Formula; Symmetry; Case; Functional; Mean outward relaxation of the nearest neighbours around the defect [angstrom]; Largest host-atom relaxation distance [angstrom]
AuK2AsS4; P2_1/m; neutral point defect S_Au, 32-atom simulation cell; r2SCAN; 0.014; 0.295